Computed values

compound & case & functional & remark & result \\
\hline
an O vacancy near the interface of amorphous SiO2 on amorphous InGaZnO4 (model 2) & 5.7 Å into the amorphous SiO2 from interface 2, at a site bonded to 2 Si, Fermi level at the VBM of amorphous InGaZnO4, against O2 molecules & HSE06 hybrid DFT & one site in one model; not converged with the cell's size; not checked against measurements & defect formation energy E$_f$ for q = +1 3.40 eV \\
Ru(0001)-adsorbed Ru(CH$_3$C(CH)C(CH$_2$)CH$_3$)(CO)$_3$ & - & optB88-vdW//rev-vdW-DF2 & the same calculation in rev-vdW-DF2 missed its lab check & formation energy relative to Ru(s), CH$_4$(g), H$_2$O(g) and H$_2$(g) 7.61 eV \\
interstitial H near the interface of Si4O5N2 on Si(001) & 0.5 Å into the Si from interface 2, bonded to 1 N at charge +1, bonded to 1 Si at charge -1, Fermi level at the VBM of Si, against H2 molecules & HSE06 hybrid DFT & one site in one model; its depth differs with its charge; not checked against measurements & defect formation energy E$_f$ for q = +1 -0.26 eV \\
adsorbed Ir(CH$_2$CHCH$_2$) on Ir(211) & - & RPBE//rev-vdW-DF2 & the same calculation in rev-vdW-DF2 missed its lab check & E$_{form}$ (ref. Ir(s), CH$_4$(g), H$_2$(g)) 2.46 eV \\
SiH$_2$CH$_3$* on Si-terminated TiSi(210) (cell axes b < c < a) & - & r2SCAN+rVV10//rev-vdW-DF2 & the same calculation in rev-vdW-DF2 missed its lab check & formation energy E$_f$ with respect to gaseous CH$_4$, SiH$_4$ and H$_2$ -0.87 eV \\
Cl_O in a-InGaZnO$_4$ & at an O site originally bonded to Ga at 1.83 Å, In at 2.11 Å, In at 2.18 Å, In at 2.27 Å, Fermi level at the conduction band minimum, against ½Cl2 and ½O2 & HSE06 (relaxed in HSE06) & a learned potential made the glass; not checked against measurements; one site in one model; a lower form of another sort isn't counted & E^f (q = +1) 3.05 eV \\
O vacancy near the interface of SiO$_2$ on the polar faces of 4H-SiC & 3.4 Å into the amorphous SiO2 from interface 1, the Si face, (0001), of 4H-SiC against SiO2, at a site bonded to 2 Si, Fermi level at the VBM of 4H-SiC, against O2 molecules & HSE06 hybrid DFT & one site in one model; not checked against measurements & defect formation energy E$_f$ for q = +2 4.05 eV; defect formation energy E$_f$ for q = +1 5.23 eV; defect formation energy E$_f$ for q = 0 5.86 eV \\
N occupying the oxygen site in amorphous 2:1:1 In-Ga-Zn oxide & at an O site originally bonded to Zn at 1.94 Å, In at 2.12 Å, In at 2.14 Å, In at 2.19 Å, Fermi level at the conduction band minimum, against ½N2 and ½O2 & HSE06 (relaxed in HSE06) & a learned potential made the glass; not checked against measurements, and a related check on crystals missed; one site in one model & E^f (q = 0) 5.09 eV; E^f (q = -1) 3.87 eV \\
surface-bound SiClCH3 on IrSi (011) in the b < a < c axis setting, Si-terminated & - & r2SCAN+rVV10//rev-vdW-DF2 & the same calculation in rev-vdW-DF2 missed its lab check; some starts fell apart, so it may be short-lived & formation energy with CH$_4$(g), SiH$_4$(g), HCl(g) and H$_2$(g) as reference species -2.47 eV \\
surface-bound SiI$_3$ on silicon-terminated CoSi$_2$(111) & - & rev-vdW-DF2 & this method missed its lab check; some starts fell apart, so it may be short-lived & formation energy E$_f$ with respect to gaseous HI, SiH$_4$ and H$_2$ -3.52 eV \\
surface-bound CH$_3$CH$_2$CH on silicon-terminated TaSi$_2$(10$\bar{1}$2) & - & rev-vdW-DF2 & this method missed its lab check & formation energy with CH$_4$(g) and H$_2$(g) as reference states 1.71 eV \\
interstitial-type O defect near the boundary of non-crystalline HfO$_2$ on non-crystalline InGaZn$_4$O$_7$ & 4.3 Å into the amorphous HfO2 from interface 1, bonded to 2 Hf + 1 O at charge +2, bonded to 3 Hf at charge -2, Fermi level at the VBM of amorphous InGaZn4O7, against O2 molecules & HISS & one site in one model; not converged with the cell's size; not checked against measurements & defect formation energy E$_f$ for q = +2 -2.77 eV; defect formation energy E$_f$ for q = +1 -1.58 eV; defect formation energy E$_f$ for q = -1 3.14 eV; defect formation energy E$_f$ for q = -2 5.17 eV \\
MoH2(cyclo[CCHCHCHCH])Cp adsorbed on Mo(321) & - & optB88-vdW//rev-vdW-DF2 & the same calculation in rev-vdW-DF2 missed its lab check; some starts fell apart, so it may be short-lived & E$_{form}$ (ref. Mo(s), CH$_4$(g), H$_2$(g)) 6.94 eV \\
chlorine interstitial (Cl_i) in amorphous Ga-Zn oxide with Ga:Zn = 2:1 & at a site where it rests at charge -1 as a chloride ion, with Cl bonded to Zn at 2.22 Å, Fermi level at the conduction band minimum, against ½Cl2 & HISS & a learned potential made the glass; not checked against measurements; one site in one model & E^f (q = -1) -1.86 eV \\
Ru(cyclo[CH2CHCHCHCHCH])(C6H6) adsorbed on Ru/Si-terminated CsCl-type RuSi(110) & - & optB88-vdW//rev-vdW-DF2 & the same calculation in rev-vdW-DF2 missed its lab check & E$_{form}$ (ref. Ru(s), CH$_4$(g), H$_2$(g)) 12.55 eV \\
interstitial F in amorphous In-Ga-Zn oxide (In:Ga:Zn = 2:1:3) & at a site where it rests at charge -1 as a fluoride ion, with F bonded to Ga at 1.89 Å, Ga at 2.12 Å, Fermi level at the conduction band minimum, against ½F2 & HSE06 (relaxed in HSE06) & a learned potential made the glass; not checked against measurements; one site in one model & E^f (q = -1) -2.98 eV \\